DFT results

Task: estimate the rev-vdW-DF2 result for Al(N(CH3)2)* → Al* + N(CH3)2* on Al-terminated NiAl(100).
Answer: transition-state Al–N bond length for the bond being broken 2.94 Å, imaginary frequency of the transition state (magnitude, rigid slab) 189 cm⁻¹, net adsorbate charge at the transition state from Bader analysis -0.73 e and zero-point energy contribution to the forward activation barrier -0.06 eV